melt-quenched amorphous Si-Ta-Mg-O (cation ratio Si:Ta:Mg = 43:39:18)
functional: r2SCAN
remark: a learned potential made the glass
energy of formation (E_form): -2.927 eV per atom

amorphous Si73Sc27 oxynitride with 21% N
functional: r2SCAN
remark: a learned potential made the glass
energy of formation (E_form): -2.663 eV per atom